Computed values

Compound & Symmetry & System & Functional & Remark & Specific surface energy [J/m2] \\
\hline
(011) In1 O6 Ta1 Tl1 W1 surface & Imma & - & r²SCAN & - & 0.76 \\
SiSe2 & Pna21 & (111) surface & r²SCAN & - & 0.56 \\
(112) Mg4 O5 Ti1 surface & I4/mmm & - & r²SCAN & - & 1.16 \\
(101) Al5 Ge1 Ti2 surface & Cmmm & - & GGA-PBEsol & - & 1.54 \\
(112) Be1 Si1 Ti1 surface & Pnma & - & r²SCAN & - & 2.04 \\
Sc5Zr2Ta3Os10 & C2/m & (011) surface & r²SCAN & - & 3.00 \\
NiAl7 & Fm-3m & (331) surface, no spin & r²SCAN & - & 1.05 \\
(01$\bar{1}$1) tantalum hemicarbide surface & P$\bar{3}$m1 & - & GGA-PBEsol & - & 3.21 \\
(102) O11 Sr4 Ti4 surface & Amm2 & - & r²SCAN & - & 1.20 \\
stannite Cu2HgSiTe4 & I-42m & (101) surface & r²SCAN & - & 0.35 \\
(010) Mn1 Os2 surface & Cmcm & - & r²SCAN & - & 2.83 \\
(12$\bar{1}$) O4 Th1 Zr1 surface & C2/c & - & r²SCAN & - & 1.05 \\
(112) Ag2 Al1 Au8 surface & C2/m & - & RPBE & perhaps lowered by a distortion & 0.55 \\
(110) P1 Ru2 Tb1 surface & Pnma & - & r²SCAN & - & 1.55 \\
(100) Ba1 S4 Sc3 surface & I4/mmm & - & r²SCAN & - & 0.18 \\
(001) Pd1 Ru1 Sb1 Te3 surface & Pca2$_{1}$ & - & r2SCAN+rVV10 & - & 0.85 \\
(100) spinel LiNi$_{2}$O$_{4}$ surface & - & - & r²SCAN & - & 0.88 \\
ZrFe3 & R-3m & (10-17) surface & r²SCAN & - & 2.39 \\
(010) Be1 Co3 Si2 surface & Cmmm & - & r²SCAN & - & 1.81 \\
(111) As2 Se1 Zn4 surface & I$\bar{4}$2d & - & r2SCAN+rVV10 & - & 0.55 \\
(112) As2 Hg1 Mg2 surface & Ibca & - & r²SCAN & perhaps lowered by a distortion & 0.58 \\
Al3SbP2 & I-4m2 & (116) surface & r2SCAN+rVV10 & - & 0.90 \\
(101) As15 Br15 S16 Te2 surface & P1 & - & r2SCAN+rVV10 & - & 0.17 \\
(10$\bar{1}$) B1 C1 La2 surface & C2/m & - & r²SCAN & - & 0.77 \\